{"compound": "orthorhombic Ti3TaC3", "space_group": "Cmcm", "system": "+1.6% (010) biaxial strain", "method": "r²SCAN+SOC", "density of states within about 0.4 eV of the Fermi level [states/eV per atom]": 0.365}
{"compound": "monoclinic ordered Al0.5In0.5P0.5Sb0.5", "space_group": "Pm", "method": "MS-B86bl", "mean electron mass [m_e]": 0.14}
{"compound": "Cs2RbMnO4", "space_group": "Imm2", "system": "spins parallel", "method": "TASK", "largest spin moment on one atom [μB]": 1.932}
{"compound": "trigonal SnGeO3", "space_group": "P-31m", "method": "HSE06", "onset of strong absorption (10 per μm) [eV]": 2.753, "reflectance at 589 nm [%]": 17.61, "refractive index at 589 nm": 2.446, "extinction coefficient at 589 nm": 0.000, "refractive index at 193 nm": 2.219, "extinction coefficient at 193 nm": 0.940}